Computed values

We ran r2SCAN meta-GGA on Ba<sub>2</sub>PN<sub>3</sub> [P-1] and found that its cell volume per atom is 17.2 Å³ per atom.

When v<sub>Mo</sub><sup>0</sup> in ordered TaW<sub>0.5</sub>Mo<sub>0.5</sub> [F-43m] (pure-element reservoirs, 32-atom supercell) is calculated with HSE06 hybrid DFT (remark: doubtful: it includes the strain energy of another functional's geometry), the formation energy E<sub>f</sub> is 4.90 eV.